First-principles data

Task: estimate the vdW-DF-C09 result for cubic HfNF [F-43m] (remark: doubtful).
Answer: harmonic mean of the directional hole effective masses 1.305 m₀

Q: What does GGA-PBE give for orthorhombic SbNbO4 [Cmmm] (remark: doubtful: the gap is so narrow that the bands may be inverted)?
A: The harmonic mean of the directional hole effective masses is 0.758 m₀.